Crystal & Space group & Functional & Result \\
\hline
U2Al3Si & R-3m & DFT (r2SCAN) & bulk modulus B$_0$ 84 GPa \\
(010) orthorhombic FeCoB surface & Fmmm & DFT (r2SCAN) & surface energy γ 2.82 J/m2 \\
monoclinic Sc$_3$SiTe$_2$ & C2/m & r2SCAN+rVV10 & mass per unit volume 4.89 g/cm³; formation energy with respect to competing phases 2 meV/atom; E$_{coh}$ per atom 4.96 eV atom⁻¹; electronic DOS g(E$_F$) 0.42 per eV per atom \\
monoclinic Tl$_2$BeCl$_4$ & P2$_1$/m & r2SCAN+rVV10 & average volume per atom 25.9 Å3/atom \\